V4Cr3Al in No. 123; r2SCAN; magnetisation 0.048 T; spin polarisation at Fermi level -51 %
CsMgCrCl6 in P312; r2SCAN+U+rVV10; magnetisation 0.13 T
CuMnS2 in No. 115; r2SCAN; magnetisation 0.62 T; spin polarisation at Fermi level 100 %
Cs3Y3PuO8 in No. 166; r2SCAN; magnetisation 0.16 T
AgRe2O8 in No. 2; r2SCAN+rVV10; magnetisation 0.065 T
MgScTiS4 in Imma; r2SCAN; magnetisation 0.080 T; spin polarisation at Fermi level 100 %
Ni8Ir2Ge in No. 12; r2SCAN; magnetisation 0.43 T; spin polarisation at Fermi level -52 %
RbFeSbF6 in No. 1; r2SCAN+U; magnetisation 0.30 T
CaCu3Ga2Sb2O12 in No. 201; r2SCAN+U; magnetisation 0.17 T
FeRh18Zn10B8 in No. 127; r2SCAN; magnetisation 0.12 T; spin polarisation at Fermi level -2 %
Ba4Bi3CuO12 in Im-3m; r2SCAN; magnetisation 0.019 T; spin polarisation at Fermi level -73 %
NbCoIrGa in No. 216; r2SCAN; magnetisation 0.40 T
Sr8MgIn2 in No. 71; r2SCAN; magnetisation 0.017 T; spin polarisation at Fermi level 9 %
Fe2NiPt8 in C2/m; r2SCAN; magnetisation 0.75 T; spin polarisation at Fermi level -32 %
VIr2Pt in P4/mmm; r2SCAN; magnetisation 0.14 T; spin polarisation at Fermi level 49 %
Li2SrVCl6 in R3; r2SCAN+U; magnetisation 0.15 T
Rb2LiZnF6 in R-3m; r2SCAN; magnetisation 0.083 T; spin polarisation at Fermi level -100 %
FeIr8 in No. 139; r2SCAN; magnetisation 0.17 T; spin polarisation at Fermi level 17 %
Cs2KCu2Cl6 in C2/m; r2SCAN+rVV10; magnetisation 0.034 T; spin polarisation at Fermi level -100 %
FrNp2F8 in No. 12; r2SCAN; magnetisation 0.44 T; spin polarisation at Fermi level 100 %
C5H14N2O7Se2V in No. 4; r2SCAN+rVV10; magnetisation 0.040 T
Cs2KMn3F12 in No. 15; r2SCAN+U; magnetisation 0.47 T
C16H28N10NiO10 in No. 2; r2SCAN+rVV10; magnetisation 0.041 T
WFe2Pt in I-4m2; r2SCAN; magnetisation 0.83 T; spin polarisation at Fermi level -26 %
RbLiHgF6 in No. 149; r2SCAN; magnetisation 0.15 T
TiNi14Cu in No. 123; r2SCAN; magnetisation 0.54 T; spin polarisation at Fermi level -72 %
Ce8TaS17 in No. 12; r2SCAN; magnetisation 0.058 T; spin polarisation at Fermi level 100 %
CrMnRhZn in F-43m; r2SCAN; magnetisation 0.045 T; spin polarisation at Fermi level 52 %
Cs3Pu(PO4)2 in C2/m; r2SCAN+U; magnetisation 0.23 T
VCr2Pt9 in P4/mmm; r2SCAN; magnetisation 0.47 T; spin polarisation at Fermi level 53 %
RbCuAsCl6 in No. 5; r2SCAN+rVV10; magnetisation 0.046 T
CePa2Pu3P6 in No. 12; r2SCAN; magnetisation 0.65 T; spin polarisation at Fermi level -16 %